With r2SCAN+rVV10//rev-vdW-DF2, we obtain for the reaction SiCl2N(C(CH3)(NCH3))(CH3)* → SiClN(C(CH3)(NCH3))(CH3)* + Cl* on Ni/Si-terminated NiSi(010) (axes b < a < c) (remark: the same calculation in rev-vdW-DF2 missed its lab check) a reaction barrier measured from the adsorbed reactant of 0.11 eV.
With optB88-vdW//rev-vdW-DF2, we obtain for RuOF4(ads) → RuF4(ads) + O(ads) on Ru(0001) at a CO precoverage of 7.9 nm⁻² (simulation cell of 1.02 nm² in the surface plane) (remark: the same calculation in rev-vdW-DF2 missed its lab check on clean surfaces' barriers) a reaction barrier measured from the adsorbed reactant of 0.15 eV, a transition-state energy referenced to the vapour-phase reactant of -3.73 eV and a TS energy shift, covered minus clean surface, gas-referenced of 0.91 eV.